Simulation summary

Al2La in Fd-3m, Al antisite on the La site by RPBE + dilute-defect thermodynamics with r2SCAN vibrations (remark: not checked against measurements) -> lg cd at thermal equilibrium, 400 °C, stoichiometric material, cd per lattice site -10.8, log10 of the equilibrium defect site fraction (per lattice site) at 400 °C, 0.2 at.% Al excess -2.7, log10 of the equilibrium defect site fraction (per lattice site) at 400 °C, 0.2 at.% La excess -20.5
SiH2F* on mixed Ru/Si-terminated RuSi(110) (CsCl structure) by RPBE//rev-vdW-DF2 (remark: the same calculation in rev-vdW-DF2 missed its lab check) -> formation energy referenced to gas-phase HF, SiH4 and H2 -1.86 eV
gas-phase reaction SiF3(O2CH) → SiHF3 + CO2 by PBE0-D3(BJ) (remark: not checked against measurements) -> enthalpy of activation at 298 K (one step) 218.5 kJ/mol, single-step entropy of the transition state relative to the reactants at 298 K and 1 bar -10 J/(mol K)
the aqueous oxidation of the Ge-Si bond of GeF3-SiH3 (a cluster model of SiGe) by peracetic acid, 3 further explicit waters, etchant at 1 mol/L, multistep oxidation by PBE0-D3(BJ)/SMD//B3LYP-D4 (remark: this method missed its lab check; ωB97M-V's barriers for Ge and SiGe are far above those from measured etch rates) -> largest free energy barrier at 25 °C measured from the reactants or any preceding minimum 53.7 kJ/mol, log10 of the pseudo-first-order Eyring rate constant per bond in s⁻¹ at 25 °C and 1 mol/L etchant 3.4
2H-WSe2 in P63/mmc, P on Se's site next to interstitial H, 2H polytype, at the measured lattice, charge 0, C3v symmetry, local vibrational mode: the highest of 4, mainly a stretch of P-H by HSE06 -> harmonic frequency ω 2459 cm-1
Ta in Im-3m, fluorine displaced off-center from the tantalum lattice site by r2SCAN + defect scattering theory -> residual resistivity per atomic percent in the dilute limit 6.90 μΩ cm per at.%
free-standing wurtzite (P6_3mc) ZnO(11-20) slab with 10 cation layers, without adsorbed species by one-shot HSE06 on r2SCAN+rVV10 orbitals and geometries (remark: not checked against measurements) -> γ_surf (mean of both faces) 1.04 J m-2, total energy with respect to the bulk wurtzite structure (space group P63mc) 188.8 meV per cation
electron-attachment-induced cleavage of vapor-phase PHBr2 into neutral PHBr and the atomic bromine anion by CCSD(T)//ωB97X-D3(BJ) (remark: not checked against measurements) -> 0 K thermochemical threshold energy -0.65 eV
EI fragmentation CuS + e⁻ → S⁺ + Cu + 2e⁻ in the gas phase by PBE0-D3(BJ)//ωB97X-D3(BJ) (remark: not checked against measurements) -> 0 K thermochemical threshold energy 13.28 eV
the gas-phase reaction WCp2H2 + HF → WCp2HF + H2 by ωB97M-V//PBE0-D3(BJ) -> reaction enthalpy ΔHr at T = 298 K -12.7 kJ/mol, reaction free energy at 298 K and 1 bar -7 kJ/mol, reaction free energy at 500 K and 1 bar -4 kJ/mol, reaction free energy at 700 K and 1 bar -1 kJ/mol
(Y_Hf, V_O) defect pair at the 180° domain wall parallel to (010) in the polar orthorhombic Pca2₁ phase of Hf0.5Zr0.5O2, unchanged tetragonal pattern, no offset of the polar layers, alternating (001) cation layers, defect complex of charge +1 at (0, 0, 0) and (-0.25, -0.25, 0.25) in the nonpolar parent's unit cell, 3-coordinated O site, one complex per 53 Å² of domain wall by r2SCAN on r2SCAN+rVV10 geometries (remark: not checked against measurements; uncorrected for its images' field, which can attract the wall) -> abs(ΔE) between the two domains 0.075 eV
polar orthorhombic (Pca21) Hf0.25Zr0.75O2 with Ce on 6.25% of the cation sites, stress-free, one quasi-random Zr23Hf7Ce2O64 cell, uniform polarization reversal through the tetragonal structure by PBEsol (remark: not checked against measurements) -> ΔEsw (switching barrier) 38.0 meV per formula unit, ΔE between final and initial polarization states, E_final − E_initial, with dopants kept on their original sites 2.3 meV per formula unit, half the switched polarization along c 51.8 μC/cm2
short-circuited NiSi2(001)/ZrO2(001)/NiSi2(001) capacitor with a ferroelectric Pca2_1 film and Ni-terminated electrodes, 8 cation layers thick, fluorite-type NiSi2 strained to match the film, abrupt interfaces, single domain, polarization relative to cubic fluorite by PBEsol on r2SCAN+rVV10 geometries (remark: not checked against measurements; the electrode is strained by up to 5.8%) -> out-of-plane internal field E_int in the film (positive if parallel to the polarization) 0.9 MV/cm
Al2O3-on-Al0.25Ga0.75N heterostructure with (0001) substrate orientation, O atom (bonded to 3 Al at 1.70 to 2.01 Å; 2.6 Å from the defect's centre; 2.9 Å into the amorphous Al2O3 from the interface at the N face (000-1) of Al0.25Ga0.75N) at an O vacancy (charge 0; 1.1 Å into the amorphous Al2O3 from the interface at the N face (000-1) of Al0.25Ga0.75N) in a stack by HSE06 ΔSCF (remark: atoms' shifts narrowly missed their lab check; one small model of the interface; the glass has partly ordered; atoms move off their sites) -> O 1s XPS peak shift toward higher binding energy from the average position inside the amorphous Al2O3 before the defect is introduced -0.10 eV
the reaction Mo((CH3)3CN)2(N(CH3)2)2* + H* → Mo((CH3)3CN)2(N(CH3)2)* + HN(CH3)2* on Mo(321) by r2SCAN+rVV10//rev-vdW-DF2 (remark: the same calculation in rev-vdW-DF2 missed its lab check; only an estimate, as no saddle converged) -> transition-state energy relative to the separately adsorbed reactants 1.41 eV
amorphous Al2O3 with 7.2 OH per nm², reaction [C4H4N]* + MoCl5 → Cl* + [C4H4N]MoCl4 at a full inhibitor layer of pyrrole (bound by pyrrole + OH* → C4H4N* + H2O; 2.7 per nm²), less one molecule per cell,, 1.11 nm² cell by r2SCAN+rVV10 (remark: not checked against measurements; in the adsorbed product the ligand only bridges to the surface; one patch of a glass that a learned potential made; the slab has a lower form) -> reaction energy to the adsorbed products, relative to the separated reactants -1.18 eV